Computed values

When the (110) surface of ordered Sn0.25Si0.25Ge0.5 (I-42d) (6.3 Å thick hydrogen-passivated film) is calculated with PBEsol, the calculated band gap is 1.2 eV. When the (010) surface of RuRhCoAl3 (Amm2) (8.3 Å thick) is calculated with PBE, the work function is 4.6 eV. We ran HSE06 on ZrSnSe4 (P-3m1) and found that its calculated widest gap near the Fermi level is 1.006 eV and its calculated gap between filled and empty levels is 1.006 eV. When cadmium substituting for indium (Cd_In) in Ir3In (Pm-3m) (1 out of 8) is calculated with LAK (remark: doubtful: it includes the strain energy of another functional's geometry), the substitution energy is 1.0 eV. When the (11-20) surface of rosiaite-type calcium metaantimonate (5.3 Å thick) is calculated with PET-MAD-S 1.6 (machine-learned potential), the surface energy is 1.4 J/m². We ran PBEsol on the (001) surface of dibarium stannate (I4/mmm) (6.7 Å thick) and found that its electron affinity is 1.4 eV. When the (11-20) surface of digallium trisulfide (R-3) (12.4 Å thick) is calculated with RPBE+D3 (remark: doubtful: the cells may differ in a second way, such as a distortion that only some of them made, so their differences needn't come from the stated change), the electron affinity is 4.5 eV. We ran HSE06 on the (11-20) surface of O3-sodium cobalt oxide (R-3m) (7.2 Å thick) and found that its calculated smallest direct gap is 2.423 eV. When HfTi2VO8 (P2/m) is calculated with r²SCAN (remark: doubtful: it includes the strain energy of another functional's geometry), the formation energy is -3.3 eV per atom. We ran HSE06 on a neutral vacant tin site (Va_Sn) (site 1 of 2) in ordered Mg0.5Zn0.5SnO3 (R3) (cell size N_atoms = 40) and found that its calculated widest gap near the Fermi level is 1.780 eV, its calculated gap between filled and empty levels is 0.000 eV, its net spin moment of the cell is 4 μB and its largest spin moment on one atom is 0.644 μB. We ran r²SCAN on MgP2TiS6 (C2) (remark: not the ground state) and found that its calculated band gap is 0.2 eV. We ran PBE on substitutional antimony (Sb_P) in a sheet of elemental phosphorus (doped with 3.12% antimony, biaxially strained in-plane by +0.8%) (remark: doubtful) and found that its ionization energy is 5.0 eV. We ran r²SCAN+rVV10 on ordered W0.5Mo0.5O3 (Pmn21) and found that its hole mass (harmonic mean over directions) is 1.749 m_e. We ran RPBE on the (110) surface of zinc-blende GaBi (F-43m) (6.7 Å film) (remark: doubtful: it includes the strain energy of another functional's geometry) and found that its surface energy is 0.2 J/m². When a neutral In vacancy in a sheet of BiInSe3 (35-atom cell) is calculated with PBE (remark: doubtful), the work function is 5.7 eV. We ran PET-OMat-S (machine-learned potential) on Rb2SnBr3Cl3 (Fmm2) and found that its highest zone-centre vibration of the computed cell is 276.7 cm⁻¹.